Q: What does r2SCAN give for the (001) surface of HfSiSe (P4/nmm)?
A: The work function Φ is 4.75 eV.

Q: What does r2SCAN give for the (10-1) TaPt3 surface (P21/m, No. 11)?
A: The work function Φ is 4.94 eV.

Q: What does r2SCAN give for the (131) YCu4Ga surface (Cmmm, No. 65)?
A: The work function Φ is 4.00 eV.

Task: estimate the r2SCAN result for the (10-15) Pr3Al4Si6 surface (P-3m1, No. 164).
Answer: work function Φ 4.07 eV

Task: estimate the r2SCAN result for the (31-1) surface of Hf4C2N (C2/m).
Answer: work function Φ 4.13 eV

Q: What does PBEsol give for the (20-1) η2-CuAl surface?
A: The work function Φ is 4.28 eV.

Task: estimate the r2SCAN+rVV10 result for the (0001) KYbSe2 surface (R-3m, No. 166).
Answer: work function Φ 1.91 eV

Q: What does r2SCAN give for the (103) MgFeIr surface (Imma, No. 74)?
A: The work function Φ is 4.11 eV.

Task: estimate the r2SCAN result for the (110) PrNiSn2 surface (Cmcm, No. 63) (spin polarization neglected).
Answer: work function Φ 3.42 eV

Task: estimate the r2SCAN result for the (10-13) Zr2TaB6 surface (P6/mmm, No. 191).
Answer: work function Φ 4.25 eV

Task: estimate the r2SCAN+rVV10 result for the (31-1) Y2Hf2N3 surface (C2/m, No. 12).
Answer: work function Φ 3.14 eV

Task: estimate the r2SCAN result for the (110) B2 LuCd surface.
Answer: work function Φ 3.88 eV